Computed values

| Formula | Space group | System | Functional | Work function [eV] |
|---|---|---|---|---|
| Ge3 La1 Pt1 | I4mm, tetragonal | (100) face, 9.0 Å thin film | GGA-PBEsol | 3.9 |